1. a-InGaZnO4 model prepared by cooling at 3 K/ps, Ga atom (bonded to 4 O; 3.41 Å from the defect) at interstitial H (charge -1; as H on metal; nearest metals Ga at 1.6 Å, Zn at 2.0 Å, Zn at 2.4 Å, Ga at 3.1 Å and Zn at 3.1 Å): LAK on r²SCAN geometries (remark: such values missed their lab check; a learned potential made the glass; usually not the lowest form at this charge) quadrupole coupling C_Q of ⁷¹Ga -14.0 MHz